We ran HSE06 on Sc3AsSeS (space group Imm2, no. 44) (-1.5% biaxial (001) strain at constant perpendicular cell length) and found that its density of states within about 0.2 eV of the Fermi level is 0.343 states/eV per atom.
When CoW3 (space group Fm-3m, no. 225) is calculated with AM05, the density of states within about 0.2 eV of the Fermi level is 1.118 states/eV per atom, the mean Fermi velocity is 2.533 10⁵ m/s, the spin polarisation near the Fermi level is -12.19 % and the largest spin moment on one atom is 1.174 μB.
We ran LDA on VNbMoRu3 (space group P4mm, no. 99) and found that its density of states within about 0.2 eV of the Fermi level is 1.020 states/eV per atom.
We ran rev-vdW-DF2 on Li2IrBr2Cl4 (space group P-1, no. 2) (ε_biax = +2% in the (001) plane) and found that its density of states within about 0.2 eV of the Fermi level is 0.796 states/eV per atom, its energy relative to the unstrained cell is 2.573 meV/atom and its mean in-plane stress, positive in tension is 1.046 GPa.
When Ta3Sn (space group Pm-3n, no. 223) (under 8 GPa) is calculated with HSE06, the density of states within about 0.2 eV of the Fermi level is 0.726 states/eV per atom.
When CdSnSSe (space group Pmm2, no. 25) (under 4 GPa) is calculated with r2SCAN, the density of states within about 0.2 eV of the Fermi level is 0.208 states/eV per atom.
We ran optB88-vdW on LaNiBi2 (space group P4/nmm) and found that its density of states within about 0.2 eV of the Fermi level is 0.687 states/eV per atom.
When GeSi6C (space group Amm2, no. 38) is calculated with MVS, the density of states within about 0.2 eV of the Fermi level is 0.050 states/eV per atom.
When Rh2NiPtAl4 (space group Amm2, no. 38) (under 10 GPa) is calculated with r2SCAN (remark: doubtful: the average over energy may be far from the value at the Fermi level itself, and can even change the other way), the density of states within about 0.2 eV of the Fermi level is 0.344 states/eV per atom.
When rocksalt InSe is calculated with SCAN+rVV10, the density of states within about 0.2 eV of the Fermi level is 0.484 states/eV per atom and the mean Fermi velocity is 8.509 10⁵ m/s.
We ran r2SCAN-L on Zr3Pd5 (space group P4/mmm, no. 123) and found that its density of states within about 0.2 eV of the Fermi level is 0.558 states/eV per atom.
We ran vdW-DF2 on MgPd4Pt4 (space group I4/mmm) and found that its density of states within about 0.2 eV of the Fermi level is 1.167 states/eV per atom.
When Mn2FeIr2CoGa2 (space group P-4m2, no. 115) is calculated with PBEsol, the density of states within about 0.2 eV of the Fermi level is 0.731 states/eV per atom, the spin polarisation near the Fermi level is 90.23 %, the shear modulus (Hill average) is 83.62 GPa, the Young's modulus (Hill average) is 224.0 GPa, the elastic constant C11 is 390.1 GPa and the elastic constant C12 is 97.63 GPa.
When CaIn2Sb (space group P4/mmm, no. 123) (under 1.5 GPa) is calculated with AM05, the density of states within about 0.2 eV of the Fermi level is 0.435 states/eV per atom and the mean Fermi velocity is 7.686 10⁵ m/s.
We ran optPBE-vdW on LaCu (space group P63/mmc, no. 194) and found that its density of states within about 0.2 eV of the Fermi level is 1.283 states/eV per atom.
We ran PBEsol on Zr2VNi3 (space group R-3m, no. 166) and found that its density of states within about 0.2 eV of the Fermi level is 1.297 states/eV per atom.
We ran r2SCAN on ZrV2NiSi2 (space group R-3m) and found that its density of states within about 0.2 eV of the Fermi level is 0.787 states/eV per atom.
We ran PBEsol on Fe7Sn (space group I4/mmm, no. 139) (-1% uniaxial deformation along [001]) and found that its density of states within about 0.2 eV of the Fermi level is 0.886 states/eV per atom, its spin polarisation near the Fermi level is -11.47 %, its largest spin moment on one atom is 2.442 μB, its magnetocrystalline anisotropy (positive for an easy axis) is 0.046 meV/atom, its magnetocrystalline anisotropy per volume (positive for an easy axis) is 0.616 MJ/m³ and its orbital moment of the most magnetic element is 0.056 μB.
We ran r2SCAN on Pt3AgNi4 (space group P2/m, no. 10) and found that its density of states within about 0.2 eV of the Fermi level is 0.625 states/eV per atom, its spin polarisation near the Fermi level is -44.45 % and its largest spin moment on one atom is 0.916 μB.
When CoCu7 (space group Fm-3m, no. 225) is calculated with PBEsol+SOC (remark: not the ground state), the density of states within about 0.2 eV of the Fermi level is 0.648 states/eV per atom, the largest spin moment on one atom is 0.982 μB and the largest orbital moment on one atom, in size is 0.100 μB.
When WCuRu3 (space group Cm, no. 8) is calculated with vdW-DF3-opt1, the density of states within about 0.2 eV of the Fermi level is 0.797 states/eV per atom.
We ran vdW-DF2 on VWGe4 (space group C2/m, no. 12) (-2.4% biaxial (100) strain at constant perpendicular cell length) and found that its density of states within about 0.2 eV of the Fermi level is 0.459 states/eV per atom, its energy relative to the unstrained cell is 17.00 meV/atom and its mean in-plane stress, positive in tension is -7.174 GPa.
When Hf6InGaN (space group F-43m, no. 216) is calculated with LDA, the density of states within about 0.2 eV of the Fermi level is 0.879 states/eV per atom.
When MnAg2Sn (space group Fm-3m, no. 225) (lattice parameters set to MnPd2Sn values) is calculated with AM05, the density of states within about 0.2 eV of the Fermi level is 0.342 states/eV per atom, the mean Fermi velocity is 7.078 10⁵ m/s, the spin polarisation near the Fermi level is -35.01 % and the largest spin moment on one atom is 3.937 μB.